| Formula | Space group | Method | Strongest infrared line [cm-1] | Strongest infrared line's intensity [km/mol] | Total infrared intensity [km/mol] | Highest polar longitudinal frequency [cm-1] |
|---|---|---|---|---|---|---|
| (NH4)2SrFe(CN)6 | P21/c | r2SCAN+rVV10 and r2SCAN | 3242 | 2467 | 17168 | 3377 |
| SeS | C2, monoclinic | r2SCAN+rVV10 and r2SCAN | 539 | 23.1 | 32.6 | 543 |
| MgSc2MoO6 | P1, triclinic | r2SCAN+U and HSE06 | 445 | 1538 | 10543 | 758 |
| beta-NiUO4 | - | r2SCAN+U and HSE06 | 557 | 2086 | 5957 | 781 |